Calculated properties

crystal; symmetry; case; functional; result; measured
wurtzite HgS; No. 186; -; DFT-HSE06; calculated smallest direct gap 0.498 eV; HgS (cinnabar (alpha), P3121): band gap = 2.1 eV (direct)
anhydrite (CaSO4); No. 63; (0 0 1) surface, 10.5 Å thin film; DFT-PBEsol; surface energy σ 0.4 J/m^2; -
NbW2Si6; No. 69; (0 0 1) surface, 6.8 Å thin film; DFT-PBEsol; DOS within ~0.2 eV of E_F 0.638 states/eV per atom; -
PdPt3Ge2Si2; No. 6; -; DFT-PBE; DOS within ~0.4 eV of E_F 0.260 states/eV per atom; -
InAl2SbAs2; No. 44; (1 0 0) surface, 6.3 Å thin film; DFT (LDA); surface energy σ 0.8 J/m^2; -
TaWMoP3; P3m1; -; DFT-PBEsol; "lattice constant a 3.231 Å; lattice parameter c 9.687 Å; mass per unit volume 10.50 g/cm³; average nearest-neighbor distance 2.456 Å; minimum atomic pair distance r_min 2.440 Å"; -
Sr3CdF8; Pm-3m; -; PET-MAD-S 1.6 (machine-learned potential); "shear modulus (VRH average) 31.62 GPa; Hill-averaged Young's modulus 83.92 GPa; Γ-point frequency of the computational cell's topmost phonon branch 365.3 1/cm; ΔH_mix relative to CdF2 (Fm-3m) and SrF2 (Fm-3m) 17.95 meV per atom; Poisson's ratio from the Hill-averaged bulk and shear moduli 0.327; polycrystalline longitudinal sound velocity 5.089 km/s"; -
HgZnF4; -; (100)-cut slab, approximately 10 Å in thickness, {110}-oriented in the parent tetragonal frame, hydrogen in place of the outermost fluorine; DFT (LDA); ionization potential (IP) 5.9 eV; -